First-principles data

When the reaction I2* → 2 I* on Al/Rh-terminated RhAl(110) is calculated with optB88-vdW//rev-vdW-DF2 (remark: the same calculation in rev-vdW-DF2 missed its lab check; no saddle, as the path falls straight to the products; a reactant or product has no intact minimum), the energy of the proposed path's top relative to the gas-phase reactant is -1.55 eV.